Simulation summary

melt-quenched amorphous InGaZnO<sub>4</sub> (quench rate 3 K/ps), O atom (bonded to 1 Ga and 2 Zn; 2.77 Å from the defect) at interstitial H (charge -1; as a hydroxyl; nearest metals Ga at 2.2 Å, In at 2.5 Å, Zn at 2.6 Å, Ga at 2.7 Å and Ga at 2.8 Å) by HSE06 on r2SCAN geometries (remark: such values missed their lab check; a learned potential made the glass; it may ionize in a larger cell; metals trap two of the electrons, and in HSE06 such forms are almost never as stable as charge +1; includes a lasting rearrangement of the glass) → nuclear quadrupole coupling constant C_Q of ¹⁷O 4.48 MHz